r2SCAN+rVV10 predicts that BrLa2Tc2 (P63/mmc) has a wavelength (dip in reflectance) of 480 nm and a reflectance (dip in reflectance) of 37 %. r²SCAN predicts that NZn2Zr4 (Fd-3m) has a wavelength (dip in reflectance) of 520 nm and a reflectance (dip in reflectance) of 51 %. r²SCAN gives Ba2Pt4CuSb3 (P-4m2) a wavelength (dip in reflectance) of 420 nm and a reflectance (dip in reflectance) of 35 %. r²SCAN gives Re2SbO6 (C2/c) a wavelength (dip in reflectance) of 510 nm and a reflectance (dip in reflectance) of 20 %. r²SCAN predicts that AgPtSc (Cmcm) has a wavelength (dip in reflectance) of 400 nm and a reflectance (dip in reflectance) of 34 %. r²SCAN predicts that AlIrNbNi (I-4m2) has a wavelength (dip in reflectance) of 410 nm and a reflectance (dip in reflectance) of 48 %. r²SCAN predicts that Al8Au5La2Si2 (Cmmm) has a wavelength (dip in reflectance) of 500 nm and a reflectance (dip in reflectance) of 39 %. r²SCAN gives BaLa2Ag3 (P4/mmm) a wavelength (dip in reflectance) of 510 nm and a reflectance (dip in reflectance) of 37 %. r²SCAN predicts that CoFeMn6 (P4/mmm) has a wavelength (dip in reflectance) of 390 nm and a reflectance (dip in reflectance) of 52 %. r²SCAN predicts that CY2Zn (P63/mmc) has a wavelength (dip in reflectance) of 720 nm and a reflectance (dip in reflectance) of 43 %. r²SCAN gives Pd8Ti (I4/mmm) a wavelength (dip in reflectance) of 580 nm and a reflectance (dip in reflectance) of 64 %. r²SCAN gives ordered BaZnGe0.5Si0.5 (P4mm) a wavelength (dip in reflectance) of 440 nm and a reflectance (dip in reflectance) of 49 %.